{"formula": "amorphous SiO₂ bearing 1.4 free OH groups per nm²", "case": "reaction Si(SCH3)4* + 4 H* (on O) → Si vacancy holding 4 H + Si(SCH3)4(g) at a top Si atom (originally bonded to 4 O), 1.45 nm² supercell", "xc": "RPBE//r²SCAN+rVV10", "remark": "not checked against measurements; a state may be metastable; another Si also takes a fifth neighbour, which the equation doesn't show; one patch of a glass that a learned potential made; the site is in a strained three-membered ring; the surface is metastable, as it has a lower form", "etch product desorption energy [eV]": -0.24}
{"formula": "amorphous oxide of In and Zn in the atomic ratio 1:3", "case": "O atom (neighbours Zn at 1.84 Å (which has 3 O), Zn at 1.94 Å (4 O), Zn at 1.96 Å (4 O), Zn at 2.24 Å (4 O); 3.4 Å from the defect) at an O vacancy holding one H (charge +1; as H on metal; the missing O was bonded to 4 Zn; nearest metals Zn at 1.9 Å, Zn at 2.0 Å, Zn at 2.1 Å, Zn at 2.7 Å and Zn at 3.4 Å)", "xc": "HSE06 ΔSCF on r²SCAN geometries", "remark": "not checked against measurements; a learned potential made the glass; without the cell's charged background, about 0.2 eV higher per unit of positive charge", "O 1s XPS binding energy shift vs. the mean over O atoms in the defect-free film [eV]": 0.38}
{"formula": "bixbyite In₂O₃", "sg": "Ia3̄, no. 206", "case": "fluorine-zinc pair (Fᵢ–Zn_In), charge -1, spin 1/2, on the In site with 6 O at a mean 2.18 Å, about C1 symmetry, nucleus: In with 6 O at 2.15 to 2.24 Å, 4.51 Å from the atom with the most spin", "xc": "DD-PBE0 on HSE06 geometries", "CQ(¹¹⁵In) [MHz]": -114, "site spin magnetisation (Voronoi-cell integration) [electrons]": 0.001}
{"formula": "HfZrO₄", "sg": "Pc, no. 7", "case": "strontium-fluorine pair (Sr_Hf–F_O), polar orthorhombic phase, Hf and Zr in alternate (001) planes, charge 0, spin 1/2, on the O site with 2 Hf and 1 Zr at a mean 2.11 Å, about C1 symmetry, nucleus: Zr with 7 O at 2.06 to 2.21 Å, 3.18 Å from the atom with the most spin", "xc": "PBEsol on HSE06 geometries", "remark": "this charge is never the stable one; the defect's images may have set the spin's place; the isotropic part lacks core polarization", "anisotropic component (A∥ − A_iso)/2 of the ⁹¹Zr hyperfine tensor [MHz]": 0.28}
{"formula": "Ti(CH3C(CH3)O) adsorbed on Si/Ti-terminated C54-TiSi2(131) (axes a < b < c)", "xc": "rev-vdW-DF2", "q_Bader(ads) [e]": 0.36, "work function change upon adsorption at one adsorbate per 1.11 nm² [eV]": -0.40, "highest adsorbate normal-mode frequency (harmonic approximation) [cm-1]": 3011}
{"formula": "Ta(NMe2)5 adsorbed on bare GaN(10-10)", "case": "coverage 0.55 per nm², intact", "xc": "r²SCAN+rVV10", "remark": "at best metastable, as a reacted form is lower in r2SCAN+rVV10", "slab deformation energy [eV]": 1.07, "E_def(adsorbate) [eV]": 3.67, "E_int between the deformed adsorbate and surface [eV]": -7.23, "E_ads,nl (nonlocal dispersion part of the adsorption energy) [eV]": -1.23}
{"formula": "Rh(acac)(cod) adsorbed on Rh(100)", "case": "acac: acetylacetonate, cod: 1,5-cyclooctadiene", "xc": "rev-vdW-DF2", "remark": "some starts fell apart, so it may be short-lived", "adsorption-induced change in zero-point energy [eV]": -0.12, "q_Bader(ads) [e]": -0.36, "work function change upon adsorption at one adsorbate per 1.82 nm² [eV]": -1.16, "highest adsorbate normal-mode frequency (harmonic approximation) [cm-1]": 3058}
{"formula": "O vacancy near the amorphous SiO₂/β-Ga₂O₃(2̄01) interface", "case": "3.0 Å into the amorphous SiO2 from interface 1, at a site bonded to 2 Si, Fermi level at the VBM of β-Ga2O3, against O2 molecules", "xc": "HISS", "remark": "one site in one model; not checked against measurements", "defect formation energy in charge state +1 [eV]": 3.60, "defect formation energy in charge state 0 [eV]": 5.80}
{"formula": "Si", "case": "antimony-bismuth pair (Sb_Si–Bi_Si), total magnetic moment 1 μB for q = +1 and 0 μB for q = 0", "xc": "DFT-HSE06", "remark": "it has rearranged away from the named sites; the pair isn't bound at some charges", "mass-weighted atomic displacement between the relaxed +1 and 0 charge states [amu^½ Å]": 10.94, "largest shift in atomic position between the relaxed +1 and 0 charge states [Å]": 0.78}
{"formula": "dissociation step *NH₂NH → *NH₂ + *NH on the (111) facet of Ni", "xc": "rev-vdW-DF2", "remark": "this method missed its lab check", "barrier height from the adsorbed reactant to the transition state [eV]": 0.63}
{"formula": "polar Pca2₁ orthorhombic Hf₀.₅Zr₀.₅O₂", "case": "(011) thin film, -2% epitaxial strain, one Hf₁₆Zr₁₆O₆₄ SQS supercell, lowest unconstrained path found for ferroelectric switching of 32 f.u.", "xc": "HSE06 on r²SCAN+rVV10 geometries", "calculated energy gap (at the transition state) [eV]": 5.76}
{"formula": "initially clean Mo(110) with 3.6 S atoms added per nm²", "case": "recoil ejection of Mo from the surface, kick along the outward normal to Mo, 10 Mo-Mo and 1 Mo-S bonds to the surface, 1.68 Å below the highest atom, 0.84 nm² cell at 0 K", "xc": "r²SCAN molecular dynamics", "remark": "this method missed its lab check on differences between elements' cohesive energies; it probably has to squeeze past another atom", "threshold recoil energy [eV]": 7.69, "Eth(recoil)/E_removal(frozen atoms)": 1.03}
{"formula": "Ge(110), with one H on each top Ge atom, after replacing 6.6 H per nm² by Cl", "case": "removal of one surface atom as GeCl4(g), 1.36 nm² cell", "xc": "r²SCAN+rVV10", "remark": "not checked against measurements; an upper bound", "ΔE_removal at the most favorable site found, with any ligands drawn from the surface [eV]": 3.38}
{"formula": "unpassivated Au(111) surface", "case": "reaction N2H4 → NHNH2* + H* (dissociative adsorption), 1.16 nm² supercell", "xc": "transition-state theory on rev-vdW-DF2//r²SCAN+rVV10", "remark": "r2SCAN+rVV10 missed its lab check on barriers", "common logarithm of the rate constant in s⁻¹ for the adsorbed reactant to cross the barrier at 300 °C": 1.3, "common logarithm of the rate constant in s⁻¹ for the adsorbed reactant to cross the barrier at 400 °C": 3.1}
{"formula": "amorphous Al₂O₃ on an amorphous InGaZn₄O₇ substrate", "case": "In atom (bonded to 5 O at 2.07 to 2.25 Å; bonded to the added O; 0.6 Å into the amorphous InGaZn4O7 from the interface) at interstitial O (charge -2; 2.2 Å into the amorphous InGaZn4O7 from the interface) in a stack", "xc": "HSE06 ΔSCF", "remark": "atoms' shifts narrowly missed their lab check; one small model of the interface; includes a wider rearrangement of the stack", "ΔEB(In 3d) referenced to the average line position inside the a-InGaZn₄O₇ layer without the defect [eV]": -0.47}
{"formula": "hydroxylated monoclinic ZrO2(-111), with 4.5 bridging OH per nm²", "case": "surface O atom (bonded to H and Zr, and to C of the adsorbate; donating an H bond to O; 0.5 Å above the adsorbate-free surface's top heavy atom) beside intact adsorbed acetone, coverage 0.75 per nm²", "xc": "HSE06 ΔSCF on r²SCAN+rVV10 geometries", "remark": "its lab check passed, but had no case like this; a bond of the surface opens", "O 1s core ionization energy (relative to the vacuum level of the surface with no adsorbate, calibrated using one experimental peak) [eV]": 537.17, "O 1s binding energy shift relative to the substrate peak [eV]": 2.53}